Simulation summary

DFT (PBEsol) run on β-Si3N4(0001) functionalized with NH2 at 6.0/nm² and NH at 6.0/nm², band of the symmetric N-H stretch of hydrogen-bonded NH2 bonded to Hf and Si (one mode per cell) at the reacting site after the step N-H* + HfCl4 → N-HfCl3* + HCl, 1.5 nm² cell (remark: the product may have lower forms) finished: avg. bond length (stretching bonds) = 1.033 angstrom
r2SCAN+rVV10 run on clean Si(001)-2×1, with its top two layers of Ge, band of the As-H stretch of AsH2 bonded to Ge (2 modes per cell) at the reacting site after the step AsH3(g) → AsH2* + H* (at the two atoms of one dimer (bare Ge and bare Ge)), 2.4 nm² cell (remark: the product may have lower forms) finished: avg. bond length (stretching bonds) = 1.525 angstrom, Cartesian force constant of the bonded pair projected onto the bond axis = 16.3 eV/Å²
rev-vdW-DF2 run on hydroxylated α-cristobalite SiO2(101) (single silanols, 4.9 OH/nm²), band of the Mo-N stretch of NH bonded to Mo and N (one mode per cell) at the reacting site after the step O-MoCl4* + N2H4 → O-MoCl3(NHNH2)* + HCl (earlier: MoCl5 binds at O-H and loses Cl as HCl), 1.6 nm² cell (remark: the product may have lower forms) finished: avg. bond length (stretching bonds) = 1.960 angstrom
r2SCAN+rVV10 run on OH-terminated α-Al2O3(0001) with 15.3 bridging OH nm⁻², band of the Mo-Cl stretch of Cl bonded to Mo (mixed with the skeletal bend at Mo bonded to three Cl and two O; the higher in wavenumber of 2 such; 2 modes per cell) at the reacting site after the step O-MoCl4* + H2O → O-MoCl3(OH)* + HCl (earlier: MoCl5 binds at O-H and loses Cl as HCl), 1.4 nm² cell (remark: the product may have lower forms) finished: avg. bond length (stretching bonds) = 2.324 angstrom, Cartesian force constant of the bonded pair projected onto the bond axis = 10.4 eV/Å²
rev-vdW-DF2 run on amorphous InGaZnO4 surface carrying 6.9 × 10¹⁴ OH/cm², band of the Hf-O stretch of OH bonded to Ga and Hf (one mode per cell) at the reacting site after the step O-HfCl3* + H2O → O-HfCl2(OH)* + HCl (earlier: HfCl4 binds at O-H and loses Cl as HCl), 1.2 nm² cell (remark: one small patch, and a learned potential made the glass; other bonds also changed, which the equation doesn't show; the product may have lower forms) finished: avg. bond length (stretching bonds) = 2.113 angstrom
r2SCAN+rVV10 run on p(2×2)-O on Ru(0001) at a quarter monolayer in hcp hollows, band of the Hf-O stretch of O bonded to Hf and two Ru (one mode per cell) at the reacting site after the step HfCl4 → HfCl3* + Cl*, 1.0 nm² cell (remark: the product may have lower forms) finished: avg. bond length (stretching bonds) = 1.937 angstrom, Cartesian force constant of the bonded pair projected onto the bond axis = 18.8 eV/Å²
r2SCAN+rVV10 run on AlN(10-10) surface with each top-layer Al capped by one NH2 and each top-layer N by one H, band of the antisymmetric Hf-N stretch of NH2 bonded to Hf (mixed with the torsion of NH2 bonded to Al; wag of NH2 bonded to Al; one mode per cell) at the reacting site after the step N-H* + N-Hf(NH2)3* → (N)2Hf(NH2)2* + NH3 (earlier: HfCl4 binds at N-H and loses Cl as HCl, then NH3 replaces the grafted group's Cl with NH2, releasing HCl (three times)), 0.9 nm² cell (remark: the product may have lower forms) finished: avg. bond length (stretching bonds) = 2.066 angstrom, Cartesian force constant of the bonded pair projected onto the bond axis = 15.4 eV/Å², fraction of the band's vibrational character from the assigned motion = 26 %
DFT (PBEsol) run on hydroxylated (-111) surface of monoclinic HfO2 with 2.3 terminal OH/nm² and 2.3 bridging OH/nm², band of the Mo-C stretch of C bonded to Mo and O (the higher in wavenumber of 2 such; one mode per cell) at the reacting site after the step Mo(CO)6 → Mo(CO)5* + CO, 1.3 nm² cell (remark: the product may have lower forms) finished: avg. bond length (stretching bonds) = 1.966 angstrom
r2SCAN+rVV10 run on clean (110) surface of molybdenum, band of the symmetric Mo-C stretch of CH2 bonded to C and three Mo (mixed with the skeletal bend at CH2 bonded to C and three Mo; skeletal bend at Mo bonded to C and 10 Mo; one mode per cell) at the reacting site before the step Et* + H* → C2H6 (earlier: C2H6 dissociates at a bond to H), 1.1 nm² cell finished: avg. bond length (stretching bonds) = 2.292 angstrom, Cartesian force constant of the bonded pair projected onto the bond axis = 4.6 eV/Å², fraction of the band's vibrational character from the assigned motion = 61 %